DFT results

crystal & space group & system & functional & remark & result \\
\hline
SnGe$_{5}$C$_{2}$ & Cm, no. 8 & N-on-C substitution (next to 2 Ge and 2 Sn), 1 out of 8 & DFT-r2SCAN & - & substitutional energy -0.20 eV \\
RhPtCu$_{2}$ & Cm, no. 8 & Al-on-Pt substitution, 1 out of 9 & DFT-PBEsol & - & average DOS within approximately ±0.4 eV of the Fermi level 0.930 states/eV per atom \\
orthorhombic lanthanum gallium oxide & Pnma, no. 62 & Ti-on-La substitution, 1 out of 8 & DFT-r2SCAN & - & total spin moment per cell 1 μ_B; maximum site-projected spin moment 0.830 μ_B \\
Sn3GeSi12 & Cm & neutral Sn-on-Si antisite (site 11 of 12), 32-atom cell & DFT-PBEsol & doubtful: it relaxed to a cell whose proportions differ from the given one's by over 8% & average DOS within approximately ±0.4 eV of the Fermi level 0.147 states/eV per atom \\